DFT results

Formula  Space group  Case  Functional  Remark  Result
Mg2GaAl2  P2/m  -  PET-MAD-S 1.6 (machine-learned potential)  doubtful; without LO-TO splitting  highest Γ-point phonon frequency 340 cm⁻¹
CoFeCaC2  No. 119  -  HISS  -  second-order elastic constant C33 210.5 GPa; second-order elastic constant C44 32.16 GPa; VRH Poisson's ratio 0.252
Hf4O2N3  Cm  -  LDA  -  N(E) within ~0.4 eV of EF 0.219 states/eV per atom
Sn5MgTe6(0 1 0) surface  No. 12  13.2 Å thin film  HISS  -  theoretical bandgap 1.02 eV
Al2GaAs3(11-20) surface  No. 156  8.0 Å thin film  PBEsol+D3  doubtful: it includes the strain energy of another functional's geometry  specific surface energy 0.96 J m⁻²
Mo3Nb2Si10  No. 69  -  r²SCAN+SOC  -  theoretical bandgap 0.00 eV
Ru2V5(0 0 1) surface  No. 12  13.1 Å thin film  BLYP  doubtful: it includes the strain energy of another functional's geometry  specific surface energy 2.41 J m⁻²
MnCrV3  No. 63  -  PBEsol  -  mean atomic volume 11.9 Å³/atom
Cd3S2Se(0 1 0) surface  No. 9  7.3 Å thin film  r2SCAN  -  CBM depth below vacuum 4.19 eV
CuK2O2  No. 139  -  HSE06  -  magnetization M 0.20 μ_B/atom
Al4Ni4CoTi(0 1 0) surface  No. 8  8.1 Å thin film  mBEEF  doubtful: it includes the strain energy of another functional's geometry  specific surface energy 1.90 J m⁻²
SbP3  R3  -  PET-OMat-S (machine-learned potential)  -  second-order elastic constant C44 32.86 GPa; VRH Poisson's ratio 0.144; longitudinal wave velocity of the polycrystalline aggregate 3.878 km s⁻¹; transverse elastic wave velocity in the polycrystal 2.499 km s⁻¹; θD^el 286.4 K
AuRb4Br3  No. 65  neutral bromine-site vacancy (V_Br) (site 1 of 2), supercell of 32 atoms  PBEsol  -  total magnetic moment per cell 1 Bohr magnetons; maximum spin magnetic moment on a single atom 0.024 Bohr magnetons
Ga3In2N3As2(0 1 0) surface  No. 8  3.6 Å thin film  r²SCAN+D3(BJ)-ATM  -  CBM depth below vacuum 3.47 eV
AlNb4C2As  No. 187  neutral aluminum interstitial (Al_i), supercell of 32 atoms  r2SCAN  -  N(E) within ~0.4 eV of EF 0.373 states/eV per atom
ZrCuGe  I4/mmm  Si substituting for Ge, 1 in 10  N12  doubtful: it includes the strain energy of another functional's geometry  ΔE_sub -0.37 eV
TaVCdBr6  Cm  -  r²SCAN+D3(BJ)  -  magnetization M 0.07 μ_B/atom
FeGa3  P42/mnm  Au substituting for Ga (2-fold site), 4.17% Au  r2SCAN  doubtful  total magnetic moment per cell 2 Bohr magnetons; maximum spin magnetic moment on a single atom 1.387 Bohr magnetons
1T''-VTe2  -  sheet, number of layers: 1  r²SCAN+D3(BJ)  -  ΔEf -0.33 eV atom⁻¹
Mn6ZrGe6(10-11) surface  No. 191  3.8 Å thin film  PBEsol  -  average distance from each atom to its closest neighbor 2.471 Å; extent of the slab's atomic coordinates along the surface normal 2.982 Å; shortest interatomic distance d_min 2.413 Å
BiSn5Y8  No. 82  neutral interstitial hydrogen (H_i), 28-atom host supercell, chemical potentials taken from the elemental phases  BLYP  doubtful: it includes the strain energy of another functional's geometry  energy of formation -0.17 eV
LiLa2FeO6  R-3  Ra substituting for La, 1 in 8  r2SCAN  not the ground state  total magnetic moment per cell 13 Bohr magnetons; maximum spin magnetic moment on a single atom 2.427 Bohr magnetons
PtCs2F4Br2  No. 139  -  HSE06  -  mean atomic volume 25.7 Å³/atom
SnYBa2O6  No. 225  -  HSE03  -  N(E) within ~0.4 eV of EF 0.677 states/eV per atom
ZnSr2GeN  No. 2  neutral germanium-site vacancy (V_Ge), supercell of 30 atoms  vdW-DF-C09  -  N(E) within ~0.4 eV of EF 0.230 states/eV per atom
Pt2La7Te2  No. 44  potassium incorporated on the lanthanum sublattice (K_La) (3-fold site), 1 out of 21  PBEsol  -  N(E) within ~0.4 eV of EF 1.082 states/eV per atom
NbGaO4  No. 12  zinc incorporated on the gallium sublattice (Zn_Ga), doped with 25% zinc  r2SCAN  -  total magnetic moment per cell 1 Bohr magnetons; maximum spin magnetic moment on a single atom 0.258 Bohr magnetons
InBi  P4/nmm  Al substituting for In, 1 in 16  r2SCAN  -  N(E) within ~0.4 eV of EF 0.314 states/eV per atom
Mn4Rh4Co3IrSi4  P-43m  -  r2SCAN  -  magnetization M 1.25 μ_B/atom
NiRhP(1 0 0) surface  No. 129  8.7 Å thin film  r²SCAN+rVV10  -  electron work function 5.08 eV
GaRh3(1 0 0) surface  No. 139  3.8 Å thin film  r2SCAN  -  average distance from each atom to its closest neighbor 2.566 Å; extent of the slab's atomic coordinates along the surface normal 2.060 Å; shortest interatomic distance d_min 2.556 Å
V2Pd  Fd-3m  neutral N interstitial, 24-atom cell, Pd-rich  vdW-DF3-opt1  doubtful: it includes the strain energy of another functional's geometry  energy of formation -0.16 eV